Simulation summary

We ran r2SCAN+U on F6FeKNi in Imma, #74 (remark: the magnetic order is undecided) and found that its net moment is 0.33 μB/atom.